Simulation summary

1. FeNi6Pt (P4/mmm): DFT (PBEsol) calculated band gap 0.00 eV
2. Cd3SSeTe (Cm), Cm order with 57% unlike pairs: HSE06@PBE calculated band gap 1.27 eV
3. ordered Mg0.5Zn0.5O (R-3m), +2.4% biaxial strain in the (0001) plane: revPBE calculated band gap 2.59 eV; vs observed: Mg0.5Zn0.5O (alloy): band gap = 4.5 eV (film, metastable solid solution)
4. w-boron nitride (P6_3mc): GW (G0W0 from PBE) calculated band gap 6.74 eV; vs observed: BN (hexagonal, P63/mmc): band gap = 6.4 eV (approximate)
5. CdHgBr2I2 (P-4m2), -0.5% uniaxial strain along [110]: optB88-vdW calculated band gap 1.11 eV
6. w-aluminum nitride, -1.6% uniaxial strain along [0001]: GW (G0W0 from PBE) calculated band gap 5.68 eV; vs observed: unstrained AlN (hexagonal, P63mc): band gap = 6.0 eV
7. GeNiPtSi (P2_1), -2.25% uniaxial strain along [100], other dimensions held: DFT (PBE) calculated band gap 0.00 eV
8. GeO6PbTi2 (I4mm), -3% biaxial strain in the (001) plane, other dimensions held: PBE+rVV10L calculated band gap 1.60 eV
9. ordered HgSe0.8Te0.2 (I-4m2): DFT-LDA calculated band gap 0.00 eV
10. C2GaInY6 (Fm-3m): DFT (PBEsol) calculated band gap 0.00 eV
11. Cd2STe3Zn2 (Cm): DFT (PBEsol) calculated band gap 0.48 eV
12. PtS4Sn (C2/m), +1.5% biaxial strain in the (001) plane: HSE06@PBE calculated band gap 1.27 eV